{"formula": "triclinic SiSn", "sg": "P1", "case": "substitutional Al on the Si site (Al_Si) (site 4 of 4), substitution level 1/16", "xc": "GGA-PBE", "density of states within about 0.4 eV of the Fermi energy [states/eV per atom]": 0.123}
{"formula": "cubic EuS", "sg": "Fm-3m", "xc": "GGA-PBE", "largest atomic spin magnetic moment [μ_B]": 7.051}